We ran LDA on r2SCAN+rVV10 geometries on a free-standing (100) film of 6 cation layers cut from polar orthorhombic (Pca21) ZrO2 (polar axis c, with 2 × (O added as a peroxide) on each face per 26 Å² cell) (remark: not checked against measurements; the bare film is only metastable) and found that its oxygen adsorption energy E_ads per adatom in the peroxo configuration, with respect to the clean film and O2 (exothermic if negative) is -0.086 eV.